First-principles data

At the DFT-HSE06 level, NaBa2Sr2Ta3O12 (No. 69) shows a calculated energy gap of 4.6 eV.